Compound	Symmetry	Method	Mean E_vac for a set of vacancies [eV]
GaCu₃	Pmmn, orthorhombic	r²SCAN	0.86